Task: estimate the r²SCAN+U result for sodium plutonium vanadium bromide (NaPuVBr6) (space group P-31c, #163).
Answer: net magnetic moment μ 0.00 μB/atom

Q: What does r²SCAN+rVV10 give for rubidium sodium neptunium chloride (RbNaNpCl5) (space group C2/c, #15)?
A: The net magnetic moment μ is 0.50 μB/atom.

Task: estimate the r²SCAN+U result for barium scandium molybdenum oxide (Ba2ScMoO6) (space group P42/mnm, #136).
Answer: net magnetic moment μ 0.10 μB/atom

Q: What does r2SCAN meta-GGA give for spinel Ni3S4?
A: The net magnetic moment μ is 0.04 μB/atom.

Task: estimate the r2SCAN meta-GGA result for Na2CrUS4 (space group P2/m).
Answer: net magnetic moment μ 0.75 μB/atom

Task: estimate the r2SCAN meta-GGA result for cerium uranium tantalum nitride (Ce2UTaN4) (space group P2/m, #10).
Answer: net magnetic moment μ 0.08 μB/atom

Q: What does r2SCAN meta-GGA give for zinc palladium fluoride (ZnPdF4) (space group C2/c, #15)?
A: The net magnetic moment μ is 0.00 μB/atom.

Q: What does r2SCAN meta-GGA give for intermetallic Sc2PtAl3 (space group P63/mmc, #194)?
A: The net magnetic moment μ is 0.18 μB/atom.

Task: estimate the r2SCAN meta-GGA result for calcium gallium technetium oxide (Ca2GaTcO6) (space group P21/c, #14).
Answer: net magnetic moment μ 0.20 μB/atom

Task: estimate the r2SCAN meta-GGA result for intermetallic MnAu2Zn (space group P4/mmm, #123).
Answer: net magnetic moment μ 0.00 μB/atom
In the lab, MnAu2Zn (B2, Pm-3m) shows a saturation moment per atom of 1.15 μB.

Q: What does r²SCAN+U+rVV10 give for RbKV2Br8 (space group R-3)?
A: The net magnetic moment μ is 0.33 μB/atom.

Q: What does r2SCAN meta-GGA give for intermetallic Cr2Rh3Ir3 (space group Pm, #6)?
A: The net magnetic moment μ is 0.00 μB/atom.

Task: estimate the r2SCAN meta-GGA result for intermetallic La3MgZn (space group Cmcm, #63).
Answer: net magnetic moment μ 0.00 μB/atom

Task: estimate the r2SCAN meta-GGA result for scandium iron phosphide (ScFeP) (space group P-62m, #189).
Answer: net magnetic moment μ 0.16 μB/atom

Q: What does r2SCAN meta-GGA give for intermetallic PuPb2 (space group I41/amd, #141)?
A: The net magnetic moment μ is 0.00 μB/atom.

Task: estimate the r2SCAN meta-GGA result for intermetallic Ba3Au (space group P4/mmm, #123).
Answer: net magnetic moment μ 0.04 μB/atom